DD-r2SCAN run on monoclinic HfO2 (P2_1/c, monoclinic), substitutional Lu on the Hf site neighboring substitutional Lu on the Hf site, net spin moment: 1 μB for charge +1, 0 μB for charge 0 (remark: from an extrapolated curve; such values missed their lab check) finished: relaxation energy in charge state +1, from the equilibrium geometry of charge state 0 = 1.18 eV, Huang-Rhys parameter for charge state +1, from the relaxed geometry of charge state 0 = 39
harmonic transition-state theory on optB88-vdW//rev-vdW-DF2 run on the reaction cyclo[CCHCHCHCHCH]* → cyclo[CCCHCHCHCH]* + H* on Ru/Si-terminated CsCl-type RuSi(110) precovered with 12.3 Si per nm², 0.97 nm² cell (remark: the same calculation in rev-vdW-DF2 missed its lab check on clean surfaces' barriers; the barrier may be too high, as the path starts above the reactants' lowest state; the surface itself rearranges) finished: log10 kb (s⁻¹ per site, unit coverages) at 300 °C = 1.6
rev-vdW-DF2 run on hydroxylated α-Al2O3(0001), with 15.3 bridging OH per nm², band of the bend of OH bonded to two Al (mixed with the rock of CH3 bonded to Si; the 3rd highest in wavenumber of 3 such; 3 modes per cell) at the reacting site before the step O-SiMe3* + AlMe3 → O-AlMe2* + SiMe4 (earlier: SiMe3(NMe2) binds at O-H and loses NMe2 as HNMe2), 1.4 nm² cell (remark: such values missed their lab check in r2SCAN+rVV10) finished: harmonic vibrational frequency (intensity-weighted average) = 814 1/cm
transition-state theory on HSE06//r2SCAN+rVV10 with r2SCAN+rVV10's prefactor run on a single Na adatom on Si(111), with one F on each top Si atom (remark: the same calculation in r2SCAN+rVV10 missed its lab check on barriers; the program warned about an electronic state; may depend on the cell and k-mesh; an idealized termination) finished: single-path hopping rate in the most favorable direction at 25 °C = 2.7e+09 s⁻¹, single-path hopping rate in the most favorable direction at 100 °C = 1.1e+10 s⁻¹, single-path hopping rate in the most favorable direction at 250 °C = 5.9e+10 s⁻¹, single-path hopping rate in the most favorable direction at 400 °C = 1.5e+11 s⁻¹
RPBE ΔSCF on r2SCAN+rVV10 geometries run on uncovered (111) face of aluminum, O atom (in CH2O; bonded to C, and to 2 Al of the surface) of the adsorbed product of the step OMe* → H2C=O* + H* (earlier: OMe is adsorbed alone), θ = 0.91 nm⁻² (remark: not checked against measurements; the product may have lower forms) finished: core-level O 1s binding-energy shift (relative to O bonded to H and C in gaseous MeOH, after adding the adsorbate-free surface's work function) = -3.27 eV
LAK on r2SCAN geometries run on amorphous Ga-Zn oxide (Ga:Zn = 2:1), O atom (bonded to 3 Ga; 2.63 Å from the defect) at an O vacancy holding two H (charge 0; as two H on metals; the missing O was bonded to 2 Ga and 1 Zn; nearest metals Ga at 1.7 Å, Zn at 1.8 Å, Ga at 2.1 Å, Ga at 3.0 Å and Ga at 3.3 Å) (remark: such values missed their lab check; a learned potential made the glass) finished: C_Q(¹⁷O) = 5.03 MHz
rev-vdW-DF2 run on hydroxylated hexagonal La2O3(0001), with 10.0 OH per nm², band of the O-H stretch of weakly hydrogen-bonded OH bonded to three La (the lower in wavenumber of 2 such; one mode per cell) at the reacting site before the step O-H* + MoO2Cl2 → O-MoO2Cl* + HCl, 1.2 nm² cell (remark: one of several forms of this termination) finished: ⟨d⟩ of the stretching bonds = 0.977 Å
rev-vdW-DF2 run on Ta_W in free-standing monolayer 2H-WS2 under 2% biaxial tensile strain (remark: not checked against measurements) finished: formation energy for q = 0, chemical potentials from bcc Ta and bcc W = -0.71 eV
rev-vdW-DF2 run on the reaction HI* → H* + I* on Ru(0001) precovered with 2.9 tmm per nm², 1.02 nm² cell, tmm: trimethylenemethane (remark: this method missed its lab check on clean surfaces' barriers; the clean surface's value is doubtful; it binds differently on the clean surface) finished: change in apparent activation energy relative to the clean surface, both measured from the gas phase = 0.75 eV
transition-state theory on HSE06-D3(BJ)//r2SCAN+rVV10 run on otherwise bare InP(110), reaction H* + H* → H2(g) (recombinative desorption) at two top atoms that face each other across a trough (In-H and P-H), in-plane supercell area 1.47 nm² (remark: r2SCAN+rVV10 missed its lab check on barriers) finished: log k (base 10, s⁻¹), 400 °C = 7.3, log k (base 10, s⁻¹), 550 °C = 8.3, log k (base 10, s⁻¹), 700 °C = 9.0
DFT (r2SCAN) run on a-InZnO (In:Zn = 2:1), O atom (neighbours In at 2.02 Å (which has 5 O), In at 2.11 Å (6 O), In at 2.12 Å (6 O); 2.58 Å from the defect) at interstitial H (charge -1; as H on metal; nearest metals In at 1.8 Å, In at 2.1 Å, In at 2.4 Å, Zn at 3.0 Å and Zn at 3.1 Å) (remark: such values missed their lab check; a learned potential made the glass; usually not the lowest form at this charge) finished: C_Q(¹⁷O) = 4.45 MHz, ηQ = 0.46
ωB97X-D3(BJ) run on exit-channel complex of the gas-phase Ti(CH3)2F2 + Al(CH3)3 → Ti(CH3)3F + Al(CH3)2F ligand exchange, 2S+1 = 1 finished: d(Al–F) for the bond formed by the reaction = 1.81 Å, Mayer bond order of the Al–F bond formed in the reaction = 0.59
transition-state theory on r2SCAN+rVV10 run on Ru/Ag(111) (single adatom, 3% biaxial compression) (remark: not checked against measurements; only a scale, as the barrier is under 3 kT) finished: single-path hopping rate in the most favorable direction at 25 °C = 8.1e+11 s⁻¹, single-path hopping rate in the most favorable direction at 100 °C = 9.3e+11 s⁻¹, single-path hopping rate in the most favorable direction at 250 °C = 1.1e+12 s⁻¹, single-path hopping rate in the most favorable direction at 400 °C = 1.2e+12 s⁻¹
DLPNO-CCSD(T)/CBS//B3LYP-D4 plus ωB97M-V/SMD solvation run on the aqueous cleavage of the Si-Br bond of SiH2(SiH3)-Br (a cluster model of silicon after a halogen's etch) by HF, 3 further explicit waters, etchant at 1 mol/L, associative path (remark: this method missed its lab check; the change with temperature is unreliable; rough, as its top isn't a saddle) finished: log10 of the per-bond transition state theory rate in s⁻¹ at 80 °C in 1 M etchant = 6.2
RPBE on r2SCAN geometries run on α-quartz SiO2(0001) with 9.7 geminal silanol groups/nm², dosed with 5.6 HF/nm², one impact of a neutral 25 eV Ar atom, incident along the normal, aimed at a point 0.1 Å from the highest Si atom, on a line that passes 0.63 Å from O 3.1 Å above the top and 0.63 Å from H 2.6 Å above the top, slab at 0 K, at the moment of the greatest force on the projectile (remark: not checked against measurements; one trajectory, not a mean) finished: potential energy referenced to the undisturbed surface and a distant projectile = 7.27 eV
r2SCAN + one-dimensional multiphonon theory with HSE06 coupling run on rhombohedral LaAlO3 (R-3c), Cu on Al's site, net spin 1 μB at charge +1 and 2 μB at charge 0 (remark: from an extrapolated curve; such values missed their lab check badly, and real capture can be far faster) finished: direct multiphonon-emission cross section for valence-band hole capture at 300 K, q = 0 = 4.1e-17 cm²
optB88-vdW on rev-vdW-DF2 geometries run on clean Rh(111) single-crystal surface, ordered monolayer of the phosphonic acid C4H11O3P (R-PO(OH)2 → RPO3* + H2, R = butyl), molecules packed at 4.6 per nm², 2 to a cell (remark: not checked against measurements; noisy by about 0.05 eV) finished: work function of the unfunctionalized surface = 5.46 eV
LAK on r2SCAN geometries run on P-4m2 Si3Ge with 1.9×10²⁰ Bi atoms/cm³ occupying 1.56% of the Ge positions, atomically ordered alloy, neutral dopants on a regular lattice, r2SCAN cell of the dopant-free crystal, SOC off (remark: the same calculation in HSE06 missed its lab check) finished: computed Δ(EC − EV) on doping for the host-like band edges = -0.072 eV
r2SCAN on r2SCAN+rVV10 geometries run on vacuum-separated HfO2 (-111) slab containing 6 cation layers and constructed from the monoclinic structure (space group P21/c), 2 H2O per face per 44 Å² cell, 2 Gd_Hf and 1 O vacancy, second-layer cation dopants (remark: the same calculation in r2SCAN+rVV10 missed its lab check) finished: segregation energy E_seg relative to the centre of the film (negative if favourable) = -0.275 eV per Gd
HSE06 band edges on the r2SCAN+rVV10 line-up run on a shorted capacitor of wurtzite Ga0.67Sc0.33N (0001) between Zr-ended ZrN(111) electrodes, 8 cation planes thick, ordered alloy with zigzag chains of the rarer cation, rock-salt ZrN strained to fit the film, single domain (remark: this method missed its lab check; an interface reacted; carriers spilled into the film in r2SCAN+rVV10, so barriers and fields reflect a pinned band edge, not the interface) finished: electron injection barrier at the electrode from which the polarization points away = 0.28 eV, EC − EF at the interface that the polarisation points towards = 1.66 eV, p-type SBH (polarization away from the interface) = 4.02 eV, p-type SBH (polarization into the interface) = 2.63 eV
r2SCAN-D4//ωB97X-D3(BJ) run on reaction of Al(OH)2Cl with H2O to form Al(OH)3 and HCl in the gas phase finished: reaction enthalpy ΔHr (298 K) = 21.5 kJ mol⁻¹
harmonic transition-state theory on rev-vdW-DF2 run on dissociation of adsorbed CH2CHCH into adsorbed C2H2 and CH2 on the Al-terminated Ni2Al3(10-11) surface (remark: this method missed its lab check on barriers) finished: log10(k1/s⁻¹), forward step, T = 200 °C = 1.8, log10(k1/s⁻¹), forward step, T = 300 °C = 3.7, log10(k1/s⁻¹), forward step, T = 400 °C = 5.1, log10 kb (s⁻¹ per site, unit coverages) at 300 °C = -0.2
rev-vdW-DF2 run on reaction Ni(CH2CHCH2)(Cp)* → Ni(cyclo[CCHCHCHCH])(CH2CHCH2)* + H* on Ni/Si-terminated NiSi(111) precovered with 7.8 Ni per nm², slab cell with a surface area of 1.16 nm² finished: d(C–H) at the transition state for the bond being cleaved = 1.75 Å, magnitude of the TS imaginary frequency with the slab atoms held fixed = 812 1/cm, q_ads(TS), net Bader charge = -0.92 e, zero-point energy contribution to the forward activation barrier = -0.13 eV
transition-state theory with Eckart tunneling on ωB97M-V//ωB97X-D3(BJ) run on vapor-phase ligand metathesis of IrCl(CO)3 with SiH2Cl2 giving IrH(CO)3 and SiHCl3 (remark: not checked against measurements) finished: log10 k_HPL at 100 °C (k in cm³/molecule/s) = -19.2, log10 k_HPL at 200 °C (k in cm³/molecule/s) = -18.4, log10 k_HPL at 300 °C (k in cm³/molecule/s) = -17.9, log10 k_HPL at 400 °C (k in cm³/molecule/s) = -17.5
r2SCAN with a full core hole run on amorphous InGaZnO4 (cooled at 270 K/ps), O atom (neighbours Zn at 1.87 Å (which has 3 O), Ga at 1.94 Å (5 O), In at 2.18 Å (6 O), Ga at 2.20 Å (5 O); 2.79 Å from the defect) at an O vacancy (charge +2; the missing O was bonded to 1 Ga and 2 Zn; nearest metals Zn at 2.2 Å, Zn at 2.4 Å, Ga at 2.5 Å, Ga at 2.7 Å and Ga at 2.7 Å), 1 eV broadening, energy scale calibrated to ZnO's measured peak (remark: not checked against measurements; a learned potential made the glass; includes a lasting rearrangement of the glass) finished: O K-edge σ_abs at peak 1 of 2 = 1.30 Mb, cross section at the 2nd of 2 maxima in the O K-edge NEXAFS = 0.53 Mb
ωB97M-V//ωB97X-D3(BJ) run on gaseous Ni(dmae)2⁻, anion of: bis(2-dimethylaminoethoxo)nickel finished: ground-state 2S + 1 value = 2
PBEsol on r2SCAN geometries run on hexagonal Re (P6_3/mmc, hexagonal), Ga impurity (remark: the same calculation in r2SCAN missed its lab check on differences between solutes) finished: Q_vac (equilibrium, from the most stable site) = 5.02 eV
PBEsol on r2SCAN geometries run on tetragonal Ti2CN (I4_1/amd, tetragonal), interstitial Ge atom, ordered alloy (remark: not checked against measurements; it pushes an atom of N off its site) finished: heat of solution of Ge from bulk germanium = 8.48 eV
ωB97M-V//ωB97X-D3(BJ) run on gas-phase dissociation YEt2(NH2)⁺ (rearranged) → YEt2 + NH2⁺ (remark: not checked against measurements) finished: reaction energy for dissociation at 0 K = 8.43 eV
DFT (PBEsol) run on rock salt TiN, vacancy-mediated Ni diffusion on the Ti sublattice, path: the lowest for long-range travel (remark: not checked against measurements) finished: lowest eigenvalue of the saddle-point elastic dipole tensor relative to the orientation-averaged ground state (positive for lattice expansion) = -0.1 eV, ΔP2 (ΔP1 ≤ ΔP2 ≤ ΔP3), principal values of the saddle-point elastic dipole minus the orientation-averaged ground-state dipole, positive = expansive = 9.0 eV, largest principal value of the saddle-point elastic dipole tensor relative to the orientationally averaged ground-state dipole tensor (positive for lattice expansion) = 19.8 eV
r2SCAN-D4/SMD//B3LYP-D4 run on NH3-assisted oxidation by H2O2 in water of the Si-Ge bond in a SiH3-GeH3 cluster representing SiGe, 3 explicit H2O added, c(etchant) = 1 mol/L, etchant parts already associated, alternative path other than the lowest, multistep oxidation (remark: this method missed its lab check; the vibrations don't confirm a saddle; ωB97M-V's barriers for Ge and SiGe are far above those from measured etch rates) finished: largest free energy barrier at 25 °C measured from the reactants or any preceding minimum = 67.5 kJ mol⁻¹
r2SCAN+rVV10 run on SnF4 (001), reaction Sn* + N2H4(g) → Sn(N2H4)* at a top Sn atom (originally bonded to 6 F), 1.65 nm² slab cell (remark: not checked against measurements) finished: reaction energy ΔE for taking up the ligand = -1.76 eV